[rev-vdW-DF2//r2SCAN+rVV10] SiCl₂ on am-Al₂O₃ with a surface OH concentration of 7.2×10¹⁴ cm⁻², molecular adsorption, coverage 0.90 nm⁻² (remark: not checked against measurements; one small patch, and a learned potential made the glass; the surface is metastable, as it has a lower form; at best metastable, as a reacted form is lower in r2SCAN+rVV10; a bond of the surface opens): adsorption energy E_ads (negative = exothermic) = -1.61 eV